Simulation summary

| compound | symmetry | functional | elastic Debye temperature [K] |
|---|---|---|---|
| Ag2CS3 | No. 11 | PBEsol | 193.4 |
| Ca4PAsI2 | No. 10 | r2SCAN | 266.4 |
| MgScHf | No. 107 | PBEsol | 299.6 |
| GaAl3N3P | No. 38 | PBEsol | 664.2 |